Within r²SCAN, tetragonal LaNi2B2C (I4/mmm, no. 139) is found to have an rms vibrational amplitude of carbon in the c direction at 298 K of 0.076 angstrom and an rms displacement of C perpendicular to c at 298 K of 0.077 angstrom.

Within HSE06+SOC, tetragonal Cu3NbO4 (I-42m, no. 121) is found to have a thermoelectric power of the undoped crystal at 900 K with density-of-states scattering of -724 uV/K.

Within r2SCAN+rVV10, orthorhombic BaY2S4 (Pnma, no. 62) is found to have an rms displacement u_rms of Ba along [100] at T = 298 K of 0.094 angstrom, a √⟨u_b²⟩ of Ba at 298 K of 0.087 angstrom, an rms vibrational amplitude of barium in the c direction at 298 K of 0.097 angstrom, an rms displacement u_rms of Y along [100] at T = 298 K of 0.089 angstrom, a √⟨u_b²⟩ of Y at 298 K of 0.082 angstrom and an rms vibrational amplitude of yttrium in the c direction at 298 K of 0.085 angstrom.

The Cd 3d5/2 photoelectron line of cubic Cd8Te7Se (F-43m, no. 216) was studied in HSE06, where its BE relative to the VBM equals 402.11 eV.